Calculated properties

| formula | symmetry | system | theory | remark | result |
|---|---|---|---|---|---|
| CuBeGaSe3 | Cm, no. 8 | vanadium atom occupying a Cu lattice site, in the growth limit that most favours this defect | r2SCAN with HSE06 band edges | further charges may be stable | defect formation energy of the +2 charge state for EF at the valence band edge 0.78 eV; defect formation energy of the +1 charge state for EF at the valence band edge 0.84 eV; defect formation energy of the 0 charge state for EF at the valence band edge 2.19 eV; defect formation energy of the -1 charge state for EF at the valence band edge 4.01 eV; defect formation energy of the -2 charge state for EF at the valence band edge 5.76 eV |
| tetragonal germanium dioxide | - | N–Si defect pair (N_O–Si_Ge) | HSE06 | - | metastable (3+/2+) thermodynamic transition level above the valence band edge 1.41 eV; metastable (3+/2+) thermodynamic transition level below the conduction band edge 2.33 eV; metastable (2+/1+) thermodynamic transition level above the valence band edge 0.87 eV; metastable (2+/1+) thermodynamic transition level below the conduction band edge 2.87 eV; metastable (1+/0) thermodynamic transition level above the valence band edge 0.12 eV; metastable donor ionization energy (1+/0) 3.62 eV |
| aluminum nitride | P4_2/mnm, no. 136 | N self-interstitial (N_i), in the growth limit that most favours this defect | r2SCAN with HSE06 band edges | - | defect formation energy of the +3 charge state for EF at the valence band edge 3.86 eV; defect formation energy of the +2 charge state for EF at the valence band edge 3.14 eV; defect formation energy of the +1 charge state for EF at the valence band edge 3.51 eV; defect formation energy of the 0 charge state for EF at the valence band edge 5.18 eV; defect formation energy of the -1 charge state for EF at the valence band edge 7.48 eV; defect formation energy of the -2 charge state for EF at the valence band edge 12.89 eV |
| rock-salt barium telluride | - | vacancy on the Te sublattice (V_Te) | r2SCAN+rVV10 with HSE06 band edges | further charges may be stable | unpaired-electron count n_unp at a net charge of +2 0.00; unpaired-electron count n_unp at a net charge of +1 1; unpaired-electron count n_unp at a net charge of 0 0.00 |